When C12H12F12 in P-1, no. 2 is calculated with HSE06, the mean electron mass is 2.09 electron masses.

We ran HSE06 on BaAg2SiO3Se in Cmm2, no. 35 (+2% biaxial strain in the (100) plane, other dimensions held) and found that its mean electron mass is 0.36 electron masses.